Simulation summary

MoS0.5Te1.5 in P63/mmc, random solid solution; HSE06 hybrid DFT; energy gap Eg (VBM → CB at K): 1.55 eV
Cu3AsS1.5Se2.5 in I-42m, random solid solution; HSE06 hybrid DFT; bandgap to the lowest conduction state at the zone-edge wave vector (0.5, 0.5, 0.5): 0.48 eV
WS0.5Se1.5 in P63/mmc, random solid solution; HSE06 hybrid DFT; energy gap Eg (VBM → CB at K): 1.73 eV
YNb0.9Ta0.1O4 in C2/c, random solid solution; HSE06 hybrid DFT; conduction band edge near k = (0, 0.85, 0) relative to the VBM: 5.28 eV; conduction band edge near k = (0.01, 0.11, 0.35) relative to the VBM: 5.31 eV; conduction band edge near k = (0.77, 0, −0.37) relative to the VBM: 5.49 eV; conduction band edge near k = (0.21, 1, −0.29) relative to the VBM: 5.59 eV